Computed values

LDA run on SnSi₂CGe₂ (space group P3m1) finished: lowest optical phonon at the zone centre (negative if imaginary) = 70.12 cm⁻¹
MACE-MPA-0 (machine-learned potential) run on MgZnGeO4 (space group Imma) finished: lowest optical phonon at the zone centre (negative if imaginary) = 89.24 cm⁻¹
PBE run on tantalum disilicide (space group I4/mmm) (remark: doubtful: differences from other cells or methods may come from unequal k-meshes, smearings or other settings) finished: lowest optical phonon at the zone centre (negative if imaginary) = 260.4 cm⁻¹
PBEsol run on Ti₃InN (space group Pm3̄m), [110] axis strained uniaxially by +0.75% finished: lowest optical phonon at the zone centre (negative if imaginary) = 154.8 cm⁻¹
PET-OMat-S (machine-learned potential) run on Fe₂Co₄AgSi (space group R3̄m) finished: lowest optical phonon at the zone centre (negative if imaginary) = 129.6 cm⁻¹
PBE run on ScTlSe2 (space group R-3m), -3.6% uniaxial strain along [0001] finished: lowest optical phonon at the zone centre (negative if imaginary) = 49.79 cm⁻¹
MACE-MPA-0 (machine-learned potential) run on Fe2Co21B6 (space group Fm-3m) finished: lowest optical phonon at the zone centre (negative if imaginary) = 113.0 cm⁻¹
PET-OMAD-S (machine-learned potential) run on BeZn₃S₄ (space group P3m1) finished: lowest optical phonon at the zone centre (negative if imaginary) = 58.96 cm⁻¹